{"formula": "LaCu2Ge2", "sg": "I4/mmm", "case": "neutral La vacancy, 25-atom cell, from the pure elements", "xc": "LDA", "remark": "doubtful: it includes the strain energy of another functional's geometry", "E_form [eV]": 4.80}
{"formula": "TaWTe4", "sg": "P-6m2", "case": "neutral Te-site vacancy (next to 3 Ta), 24-atom cell, chemical potentials of the pure elements", "xc": "MACE-MPA-0 (machine-learned potential)", "remark": "doubtful: it includes the strain energy of another functional's geometry", "E_form [eV]": 2.30}
{"formula": "In4Sb3As", "sg": "P-43m", "case": "neutral antisite Sb on the As sublattice, 32-atom cell, chemical potentials of the pure elements", "xc": "SCAN", "remark": "doubtful: it includes the strain energy of another functional's geometry", "E_form [eV]": 0.18}
{"formula": "Al2PSb", "sg": "P-4m2", "case": "neutral P-site vacancy, 32-atom cell, chemical potentials of the pure elements", "xc": "PBEsol", "E_form [eV]": 3.53}
{"formula": "In4TeSe2S", "sg": "P3m1", "case": "neutral Se-site vacancy (site 2 of 2), 32-atom cell, chemical potentials of the pure elements", "xc": "PBE+D3(BJ)", "E_form [eV]": 2.34}
{"formula": "ZrTiN2", "sg": "R-3m", "case": "neutral interstitial O atom, 28-atom cell, chemical potentials of the pure elements", "xc": "PBEsol", "E_form [eV]": 0.63}
{"formula": "PdNiGe", "sg": "P4/nmm", "case": "neutral Ge vacancy, 24-atom cell, from the pure elements", "xc": "r2SCAN+rVV10", "E_form [eV]": 2.65}
{"formula": "Mo2Ta2CN3", "sg": "P3m1", "case": "neutral Ta-site vacancy (next to 6 N), 32-atom cell, chemical potentials of the pure elements", "xc": "PBE", "E_form [eV]": 3.83}